Simulation summary

At the LAK on r2SCAN geometries level, an O atom (bonded to 4 In; 3.40 Å from the defect) at an O vacancy (charge +2; the missing O was bonded to 1 In and 2 Ga; nearest metals Ga at 2.6 Å, In at 2.7 Å, In at 2.9 Å, Ga at 2.9 Å and Ga at 3.5 Å) in amorphous indium gallium oxide with an atomic In:Ga ratio of 2:1 (remark: such values missed their lab check; a learned potential made the glass; includes a lasting rearrangement of the glass) shows a C_Q (e²qQ/h) of ¹⁷O of 2.73 MHz. According to HSE06 on r2SCAN geometries, an O atom (neighbours Ga at 1.91 Å (which has 4 O), Zn at 2.00 Å (3 O), In at 2.13 Å (5 O); 2.35 Å from the defect) at an O vacancy with one H 3.7 Å away (charge -1; as H on metal; the missing O was bonded to 1 In, 1 Ga and 2 Zn; the metals nearest to the vacant site are Zn at 1.6 Å, In at 2.0 Å, In at 2.2 Å, Zn at 2.3 Å and Ga at 3.0 Å) in amorphous In-Ga-Zn-O (In:Ga:Zn = 4:2:3) (remark: such values missed their lab check; a learned potential made the glass; it may ionize in a larger cell; metals trap two of the electrons, and in HSE06 such forms are almost never as stable as charge +1) has a C_Q (e²qQ/h) of ¹⁷O of 5.15 MHz and an electric field gradient asymmetry parameter of 0.68. According to HSE06 on r2SCAN geometries, an O atom (bonded to 2 Ga and 1 Zn; 4.00 Å from the defect) at interstitial H (charge -1; as H on metal; nearest metals Zn at 1.6 Å, Ga at 1.9 Å, Ga at 2.7 Å, Zn at 2.7 Å and Zn at 3.6 Å) in amorphous In-Ga-Zn-O (In:Ga:Zn = 1:3:2) (remark: such values missed their lab check; a learned potential made the glass; usually not the lowest form at this charge) has a C_Q (e²qQ/h) of ¹⁷O of 6.16 MHz. According to r²SCAN, an O atom (bonded to 1 In, 1 Ga and 1 Zn; 3.42 Å from the defect) at interstitial H (charge -1; as H on metal; nearest metals Zn at 1.8 Å, In at 1.9 Å, Ga at 2.6 Å, Ga at 3.0 Å and In at 3.0 Å) in amorphous In-Ga-Zn oxide (In:Ga:Zn = 3:2:1) (remark: such values missed their lab check; a learned potential made the glass; usually not the lowest form at this charge) has a C_Q (e²qQ/h) of ¹⁷O of 5.29 MHz and an electric field gradient asymmetry parameter of 0.61. According to r²SCAN, an O atom (bonded to 1 In, 1 Ga and 1 Zn; 2.88 Å from the defect) at an O vacancy holding two H (charge +2; as one H on metal and a hydroxyl; the missing O was bonded to 1 In and 2 Ga; nearest metals Ga at 1.9 Å, In at 2.1 Å, Ga at 2.5 Å, In at 3.1 Å and Ga at 3.5 Å) in amorphous In-Ga-Zn oxide (In:Ga:Zn = 2:3:1) (remark: such values missed their lab check; a learned potential made the glass) has a C_Q (e²qQ/h) of ¹⁷O of 4.40 MHz and an electric field gradient asymmetry parameter of 0.19. According to HSE06 on r2SCAN geometries, an O atom (bonded to 3 In at 2.07 to 2.14 Å) in amorphous indium zinc oxide with an atomic In:Zn ratio of 5:1 (undefected host, quenched structure no. 3) (remark: such values missed their lab check; a learned potential made the glass) has a C_Q (e²qQ/h) of ¹⁷O of 5.44 MHz. At the HSE06 on r2SCAN geometries level, an O atom (bonded to 3 In and 1 Zn; 2.51 Å from the defect) at interstitial H (charge -1; as H on metal; nearest metals In at 1.9 Å, In at 2.0 Å, Zn at 2.7 Å, Ga at 2.9 Å and In at 3.4 Å) in amorphous In-Ga-Zn-O (In:Ga:Zn = 3:1:1) (remark: such values missed their lab check; a learned potential made the glass; usually not the lowest form at this charge) shows a C_Q (e²qQ/h) of ¹⁷O of 1.07 MHz. According to r²SCAN, an O atom (bonded to 3 In; 3.95 Å from the defect) at interstitial H (charge -1; as H on metal; nearest metals In at 1.9 Å, In at 2.0 Å, In at 2.8 Å, In at 3.0 Å and In at 3.3 Å) in In₂O₃ in the amorphous phase (remark: such values missed their lab check; a learned potential made the glass; usually not the lowest form at this charge) has a C_Q (e²qQ/h) of ¹⁷O of 4.45 MHz and an electric field gradient asymmetry parameter of 0.78. According to HSE06 on r2SCAN geometries, an O atom (bonded to 1 Ga and 3 Zn at 1.92 to 2.09 Å) in amorphous Ga-Zn oxide (Ga:Zn = 1:2) (defect-free, quenched sample 3) (remark: such values missed their lab check; a learned potential made the glass) has a C_Q (e²qQ/h) of ¹⁷O of -3.82 MHz. At the r²SCAN level, an O atom (bonded to 1 Ga and 2 Zn; 2.96 Å from the defect) at an O vacancy holding one H (charge +1; as H on metal; the missing O was bonded to 1 Ga and 3 Zn; nearest metals Ga at 1.7 Å, Zn at 2.0 Å, Zn at 2.3 Å, Zn at 2.4 Å and Zn at 3.4 Å) in amorphous Ga-Zn oxide (Ga:Zn = 1:5) (remark: such values missed their lab check; a learned potential made the glass) shows a C_Q (e²qQ/h) of ¹⁷O of 3.93 MHz and an electric field gradient asymmetry parameter of 0.06. According to HSE06 on r2SCAN geometries, an O atom (bonded to 2 In and 2 Zn; 3.14 Å from the defect) at interstitial H (charge -1; as H on metal; nearest metals Zn at 1.7 Å, Zn at 1.7 Å, In at 3.2 Å, In at 3.2 Å and Zn at 3.5 Å) in amorphous In-Ga-Zn-O (In:Ga:Zn = 2:1:2) (remark: such values missed their lab check; a learned potential made the glass; usually not the lowest form at this charge) has a C_Q (e²qQ/h) of ¹⁷O of 1.65 MHz. According to LAK on r2SCAN geometries, an O atom (bonded to 3 Ga; 2.74 Å from the defect) at an O vacancy with one H 2.4 Å away (charge -1; as H on metal; the missing O was bonded to 4 Ga; the metals nearest to the vacant site are Ga at 1.2 Å, Ga at 1.5 Å, Ga at 3.2 Å, Ga at 3.4 Å and Ga at 3.4 Å) in Ga₂O₃ in the amorphous phase (remark: such values missed their lab check; a learned potential made the glass; metals trap two of the electrons) has a C_Q (e²qQ/h) of ¹⁷O of 5.16 MHz. According to LAK on r2SCAN geometries, an O atom (bonded to 2 In and 2 Zn; 3.37 Å from the defect) at interstitial H (charge +1; as a hydroxyl; nearest metals Ga at 2.5 Å, In at 2.6 Å, In at 2.6 Å, In at 2.9 Å and In at 3.1 Å) in amorphous In-Ga-Zn-O (In:Ga:Zn = 5:1:3) (remark: such values missed their lab check; a learned potential made the glass) has a C_Q (e²qQ/h) of ¹⁷O of 2.33 MHz. According to LAK on r2SCAN geometries, an O atom (bonded to 2 In, 1 Ga and 1 Zn; to 1 In, 1 Ga and 1 Zn without the defect; 2.48 Å from the defect) at interstitial H (charge -1; as H on metal; nearest metals In at 1.8 Å, Zn at 2.4 Å, Zn at 2.5 Å, In at 2.8 Å and Zn at 3.0 Å) in amorphous In-Ga-Zn-O (In:Ga:Zn = 2:1:3) (remark: such values missed their lab check; a learned potential made the glass; usually not the lowest form at this charge) has a C_Q (e²qQ/h) of ¹⁷O of -4.86 MHz. According to HSE06 on r2SCAN geometries, an O atom (bonded to 3 In and 1 Ga at 1.89 to 2.37 Å) in amorphous indium gallium oxide with an atomic In:Ga ratio of 1:1 (undefected host, quenched structure no. 8) (remark: such values missed their lab check; a learned potential made the glass) has a C_Q (e²qQ/h) of ¹⁷O of -2.36 MHz. At the HSE06 on r2SCAN geometries level, an O atom (bonded to 4 In; 3.63 Å from the defect) at an O vacancy holding two H (charge +2; as one H on metal and a hydroxyl; the missing O was bonded to 4 In; nearest metals In at 1.9 Å, In at 2.4 Å, In at 2.5 Å, In at 2.9 Å and Zn at 3.5 Å) in amorphous indium zinc oxide with an atomic In:Zn ratio of 2:1 (remark: such values missed their lab check; a learned potential made the glass) shows a C_Q (e²qQ/h) of ¹⁷O of -2.47 MHz. According to LAK on r2SCAN geometries, an O atom (bonded to 3 Ga; 3.76 Å from the defect) at interstitial H (charge -1; as H on metal; nearest metals In at 1.8 Å, In at 2.0 Å, Ga at 2.7 Å, Ga at 2.9 Å and Ga at 3.0 Å) in amorphous indium gallium oxide with an atomic In:Ga ratio of 1:2 (remark: such values missed their lab check; a learned potential made the glass; usually not the lowest form at this charge) has a C_Q (e²qQ/h) of ¹⁷O of 5.24 MHz. According to r²SCAN, an O atom (bonded to 1 In, 2 Ga and 1 Zn; 2.82 Å from the defect) at interstitial H (charge -1; as H on metal; nearest metals Zn at 1.6 Å, Zn at 1.8 Å, Zn at 2.9 Å, In at 3.3 Å and Ga at 3.5 Å) in amorphous In-Ga-Zn oxide (In:Ga:Zn = 1:2:1) (remark: such values missed their lab check; a learned potential made the glass; usually not the lowest form at this charge; includes a lasting rearrangement of the glass) has a C_Q (e²qQ/h) of ¹⁷O of 3.02 MHz and an electric field gradient asymmetry parameter of 0.89. At the r²SCAN level, an O atom (bonded to 3 In and 1 Zn; to 2 In and 2 Zn without the defect; 3.19 Å from the defect) at an O vacancy holding one H (charge -1; as H on metal; the missing O was bonded to 3 In and 1 Zn; nearest metals In at 1.6 Å, In at 2.0 Å, Zn at 2.3 Å, In at 2.7 Å and In at 3.6 Å) in amorphous In-Zn oxide (In:Zn = 1:3) (remark: such values missed their lab check; a learned potential made the glass; it may ionize in a larger cell; metals trap two of the electrons, and in HSE06 such forms are almost never as stable as charge +1) shows a C_Q (e²qQ/h) of ¹⁷O of 2.37 MHz and an electric field gradient asymmetry parameter of 0.54. At the HSE06 on r2SCAN geometries level, an O atom (bonded to 2 Ga and 1 Zn at 1.84 to 1.96 Å) in amorphous gallium zinc oxide with an atomic Ga:Zn ratio of 1:1 (undefected host, quenched structure no. 5) (remark: such values missed their lab check; a learned potential made the glass) shows a C_Q (e²qQ/h) of ¹⁷O of 4.51 MHz. At the HSE06 on r2SCAN geometries level, an O atom (bonded to 2 In and 2 Zn; to 3 In and 1 Zn without the defect; 2.52 Å from the defect) at interstitial H (charge +1; as a hydroxyl; nearest metals Zn at 2.3 Å, Zn at 2.4 Å, In at 2.5 Å, Zn at 2.5 Å and Zn at 2.6 Å) in amorphous indium zinc oxide with an atomic In:Zn ratio of 1:2 (remark: such values missed their lab check; a learned potential made the glass) shows a C_Q (e²qQ/h) of ¹⁷O of -1.01 MHz. According to LAK on r2SCAN geometries, an O atom (neighbours Zn at 1.89 Å (which has 4 O), Zn at 1.96 Å (5 O), In at 1.98 Å (5 O); 2.5 Å from the defect) at an O vacancy with one H 3.7 Å away (charge -1; as H on metal; the missing O was bonded to 4 In; the metals nearest to the vacant site are Ga at 1.7 Å, In at 1.7 Å, In at 1.8 Å, In at 3.2 Å and Zn at 3.6 Å) in amorphous In-Ga-Zn-O (In:Ga:Zn = 4:1:1) (remark: such values missed their lab check; a learned potential made the glass; it may ionize in a larger cell; metals trap two of the electrons, and in HSE06 such forms are almost never as stable as charge +1) has a C_Q (e²qQ/h) of ¹⁷O of -4.37 MHz and an electric field gradient asymmetry parameter of 0.80. At the LAK on r2SCAN geometries level, an O atom (bonded to 2 Ga; 3.20 Å from the defect) at an O vacancy with one H 2.9 Å away (charge -1; as H on metal; the missing O was bonded to 3 Ga; the metals nearest to the vacant site are Ga at 1.5 Å, Ga at 1.6 Å, Ga at 2.1 Å, Ga at 3.1 Å and Ga at 3.5 Å) in amorphous gallium zinc oxide with an atomic Ga:Zn ratio of 5:1 (remark: such values missed their lab check; a learned potential made the glass; metals trap two of the electrons) shows a C_Q (e²qQ/h) of ¹⁷O of 4.81 MHz. According to LAK on r2SCAN geometries, an O atom (bonded to 3 Ga; 3.29 Å from the defect) at interstitial H (charge -1; as H on metal; nearest metals Ga at 1.5 Å, In at 2.5 Å, Ga at 2.8 Å, Ga at 2.9 Å and Ga at 3.2 Å) in amorphous indium gallium oxide with an atomic In:Ga ratio of 1:5 (remark: such values missed their lab check; a learned potential made the glass; usually not the lowest form at this charge) has a C_Q (e²qQ/h) of ¹⁷O of 4.24 MHz.